First-principles data

| crystal | symmetry | case | functional | result |
|---|---|---|---|---|
| tetragonal MnS | P4_2/mnm, tetragonal | at 5 GPa | HSE06 | calculated band gap 2.63 eV |
| tetragonal HfNbAg | I4mm, tetragonal | - | MACE-MPA-0 (machine-learned potential) | average volume per atom 19.4 Å^3/atom |
| trigonal Hf2VS2Se4 | P-3m1, trigonal | +0.8% uniaxial strain along [0001] | rVV10 | density of states within about 0.2 eV of the Fermi energy 0.255 states/eV per atom; DOS spin polarization near EF 77.68 %; largest on-site spin moment 1.252 μB; energy difference ΔE with respect to the unstrained lattice 0.150 meV/atom; longitudinal stress in uniaxial tension (+) or compression (−) 0.293 GPa |
| Sr2Pb3O8 | C2/m | on the lattice of Sr2Sn3O8 | GW (G0W0@PBEsol) | calculated minimum direct band gap 3.080 eV |
| tetragonal Rb3SiH7 | P4/mbm, tetragonal | on the lattice of K3SiH7 | r²SCAN | average electron effective mass 0.59 m_e |
| tetragonal In2SnS | I-42d, tetragonal | +4.5% biaxial strain in the (001) plane | MACE-MPA-0+D3(BJ) (machine-learned potential) | average volume per atom 31.2 Å^3/atom |
| Cd3Hg2S3Te2 | I-4m2 | - | r²SCAN | second-order elastic constant C33 58.52 GPa; second-order elastic constant C44 13.53 GPa; Poisson's ratio (Hill) 0.385; aggregate compressional wave velocity VP 3.309 km s⁻¹; S-wave velocity of the polycrystalline material 1.433 km s⁻¹; Debye temperature derived from elastic moduli 156.3 K |
| LaYScGaC | Pmmm | - | r²SCAN | cell length a 4.536 angstrom; cell parameter along the b axis 5.004 angstrom; unit-cell parameter c 15.12 angstrom; ρ 5.144 g/cm3; average nearest-neighbor distance 2.578 angstrom; minimum distance from Sc to its nearest neighbors 2.268 angstrom |
| orthorhombic Sc2AuAg | Pmma, orthorhombic | - | PBEsol | formation energy -0.43 eV/atom |
| hexagonal YRu2Zn3 | P6/mmm, hexagonal | - | r²SCAN | formation energy -0.24 eV/atom |
| NaBaHgSb | F-43m | - | r²SCAN | formation energy -0.80 eV/atom |
| rhombohedral Co2CrGaO6 | R3, rhombohedral | +0.8% biaxial strain in the (0001) plane | PBEsol | strong-absorption edge at α = 10 × 10⁴ cm⁻¹ 0.686 eV; R at 589 nm 40.38 %; RI at 589 nm 2.081; k (589 nm) 2.114; RI at 193 nm 1.807; k (193 nm) 1.462 |